Simulation summary

CaTa2O6 in Pmc21 by DFT (r2SCAN) => formation energy per atom -3.27 eV atom⁻¹
Au1 Ga1 Hf1 in P63mc by DFT (r2SCAN) => formation energy per atom -0.59 eV atom⁻¹
ScIn3(PO4)4 in P-4m2 by DFT (r2SCAN) => formation energy per atom -2.45 eV atom⁻¹
Mn1 O6 Sr4 in R-3c by DFT (PBEsol) => formation energy per atom -2.62 eV atom⁻¹
As2 Ca8 Rb2 Si3 in R-3m by DFT (r2SCAN) => formation energy per atom -0.71 eV atom⁻¹
Ba4Nd4Cd4HF in I-4 by r²SCAN+rVV10 => formation energy per atom -0.70 eV atom⁻¹
Bi2 S2 Te1 in P3m1 by rev-vdW-DF2 => formation energy per atom -0.34 eV atom⁻¹
Al1 O3 Ti1 in P-1 by r²SCAN+U => formation energy per atom -3.24 eV atom⁻¹
As3 O12 Sr2 Ta1 in P-31m by hybrid DFT (HSE06) => formation energy per atom -2.12 eV atom⁻¹
As2 Co4 Fe1 Mn3 in I4/mmm by DFT (r2SCAN) => formation energy per atom -0.26 eV atom⁻¹
Cr3 O5 Rb1 in C2/m by DFT (r2SCAN) => formation energy per atom -2.30 eV atom⁻¹
ordered IrSn2Ge0.5Si0.5 in P21 by DFT (LDA) => formation energy per atom -0.24 eV atom⁻¹